DFT results

formula; symmetry; system; functional; result
Cs4RuO4; C2/m; (010) surface, 13.2 Å film; HSE06; ionization energy 3.72 eV
Y6Bi2SbO6; Fmmm; -; optB88-vdW; density of states within about 0.4 eV of the Fermi level 0.144 states/eV per atom